We ran DFT-LDA on Au₄In₄TeSe₇ (No. 6) and found that its reciprocal of the direction-averaged inverse hole effective mass is 0.513 m₀.
We ran hybrid DFT (HSE06) on RbLi₂AcBi₂ (No. 164) and found that its unit cell dimension a is 4.914 Å, its unit-cell edge length c is 9.624 Å, its density is 6.143 g/cm3, its average distance from each atom to its closest neighbor is 3.114 Å and its separation of the closest pair of atoms is 2.847 Å.
We ran rSCAN on WHfTe₂S₂ (No. 8) and found that its density of states N(E) averaged over approximately EF ± 0.4 eV is 0.509 states/eV per atom.
We ran r²SCAN+rVV10 on Ga_Cd (next to 1 Se and 5 Te) in ordered CdSe₀.₅Te₀.₅ (No. 129) (with 12.5% gallium) and found that its density of states N(E) averaged over approximately EF ± 0.4 eV is 0.164 states/eV per atom.
We ran DFT (r2SCAN) on Zr substituting for Ta in TiTa2Mo (Immm) (1 in 18) and found that its density of states N(E) averaged over approximately EF ± 0.4 eV is 1.108 states/eV per atom.
When Mg₃GaSn₄ (No. 47) is calculated with DFT (r2SCAN), the unit cell dimension a is 4.331 Å, the b is 4.512 Å and the unit-cell edge length c is 9.526 Å.
We ran DFT (r2SCAN) on the Nb₂Ru₃In (1 1 0) surface (No. 123) (t_film = 9.0 Å) and found that its electron work function is 4.54 eV.
When Hg_Zn (site 1 of 3) in Mg₂Zn₅O₇ (No. 44) (1 in every 10 substituted) is calculated with r²SCAN+D3(BJ), the substitution energy is 3.03 eV.
When the Hf₂CrSi₂ (1 0 0) surface (No. 127) (t_film = 9.6 Å) is calculated with DFT (r2SCAN) (remark: doubtful), the electron work function is 3.71 eV.
When Si substituting for Sb in NaMgSb (P4/nmm) (1 in 16) is calculated with PET-OMat-S (machine-learned potential), the substitution energy is 1.59 eV.
We ran hybrid DFT (HSE06) on Fe₂Ir (No. 12) and found that its magnetic moment is 2.37 μB/atom.
We ran DFT (r2SCAN) on the Ca₂Zn₃Al (101̄0) surface (No. 194) (t_film = 4.8 Å) and found that its surface formation energy is 0.82 J m-2.
When the La₃Rh₂AgIn₃ (101̄0) surface (No. 189) (t_film = 6.5 Å) is calculated with DFT (r2SCAN), the surface formation energy is 1.04 J m-2.
When Zn_Cu[0] (site 1 of 3) in Sc₃Cu₂Zn (No. 164) (36-atom supercell, referenced to the pure elements) is calculated with DFT (PBEsol), the defect formation energy is -0.14 eV.
We ran r²SCAN+SOC on the Mg₄IrCu₂ (0001) surface (No. 166) (t_film = 14.1 Å) and found that its electron work function is 3.38 eV.
When the BaTiV₂O₈ (101̄0) surface (No. 164) (t_film = 4.8 Å) is calculated with SevenNet-0 (machine-learned potential), the surface formation energy is 1.34 J m-2.
When the Pt₃Sn₄ (1 1 0) surface (No. 12) (t_film = 8.0 Å) is calculated with MS-PBEl, the density of states N(E) averaged over approximately EF ± 0.2 eV is 0.510 states/eV per atom.
We ran DFT (PBEsol) on WCo8 (I4/mmm) and found that its density of states N(E) averaged over approximately EF ± 0.4 eV is 1.257 states/eV per atom, its spin polarization around the Fermi energy is -44.57 % and its maximum local spin moment is 1.298 Bohr magnetons.
We ran DFT (r2SCAN) on Ir substituting for Ti in geikielite (MgTiO3) (R-3) (1 in 8) and found that its unit cell dimension a is 5.059 Å, its unit-cell edge length c is 13.91 Å, its ⟨d⟩ from the doped site to its 6 NNs is 2.028 Å and its change in cell volume per atom is 0.533 %.
We ran DFT (PBEsol) on Sb substituting for Ta in AlB2-type TaB2 (P6/mmm) (6.25% Sb) and found that its density of states N(E) averaged over approximately EF ± 0.4 eV is 0.320 states/eV per atom.
We ran r²SCAN+rVV10 on the Cu₂CdGeS₃Se (0 1 0) surface (No. 8) (t_film = 7.8 Å) and found that its surface formation energy is 0.74 J m-2.
We ran DFT (r2SCAN) on the MnNiSe₂ (101̄0) surface (No. 164) (t_film = 12.6 Å) and found that its electron work function is 5.35 eV.
When Mgᵢ[0] in Mg₅Y₃ (No. 65) (Y-rich case, periodic cell with 32 atoms) is calculated with MACE-MPA-0 (machine-learned potential), the defect formation energy is 1.87 eV.
We ran DFT (PBEsol) on Cd substituting for Au in YbAu4 (C2/m) (1 in 24) and found that its substitution energy is -0.04 eV.